- tetragonal IrNiO₄ (space group I4₁md), point defect N_O (next to 2 Ir and 1 Ni), 1 out of 16: HSE06 (remark: doubtful: the cell isn't fully relaxed) density of states within about 0.4 eV of the Fermi level 0.152 states/eV per atom, spin polarisation near the Fermi level 50.73 %, net spin moment of the cell 2.999 μB, largest spin moment on one atom 1.194 μB